First-principles data

With HSE03, we obtain for a sheet of Hf3ZrSSe7 an electron affinity of 4.97 eV.
Calculations on Nb2CoNiSi2 in R-3m with MACE-MPA-0 (machine-learned potential) yield a formation energy of -0.14 eV/atom.
With PBE, we obtain for Mg<sub>6</sub>O<sub>7</sub>Zn in No. 12 (+1% biaxial strain parallel to (100)) a theoretical smallest direct gap of 3.903 eV.
Calculations on HgMg<sub>2</sub>S<sub>5</sub>Sn<sub>2</sub> in No. 139 with SevenNet-0 (machine-learned potential) yield a formation energy of -0.69 eV/atom.
With PET-MAD-S 1.6 (machine-learned potential), we obtain for YInB2N4 in P2/m a volume of 13.3 Å³/atom.
Calculations on K2TaNbO6 in P4/mmm with LAK (remark: doubtful: it includes the strain energy of another functional's geometry) yield an energy relative to the Amm2 structure of 3.18 meV/atom.
Calculations on CoCu<sub>5</sub>Sn<sub>2</sub> in No. 25 with BLYP yield a theoretical band gap of 0.00 eV.
Calculations on ordered Sc<sub>0.5</sub>In<sub>0.5</sub>N in No. 166 (+1.6% biaxial strain parallel to (0001)) with r2SCAN yield an energy relative to the unstrained cell of 8.592 meV/atom and a mean in-plane stress, positive in tension of 6.962 GPa.
With PBE, we obtain for ReRu<sub>2</sub>Si<sub>2</sub>Y in No. 65 a formation energy of -0.51 eV/atom.
Calculations on Al<sub>6</sub>CoRh<sub>3</sub>Ru<sub>2</sub> in No. 47 (uniaxial [001] strain of -2%) with MACE-MPA-0 (machine-learned potential) yield a volume of 13.1 Å³/atom.
With r2SCAN, we obtain for IrO<sub>4</sub>Ru in No. 113 (-1.5% biaxial strain parallel to (110)) a volume of 10.4 Å³/atom.
With PET-MAD-S 1.6 (machine-learned potential), we obtain for Si<sub>4</sub>TiV in No. 38 (+3.6% biaxial (001) strain at constant perpendicular cell length) an energy relative to the unstrained cell of 39.89 meV/atom and a mean in-plane stress, positive in tension of 12.22 GPa.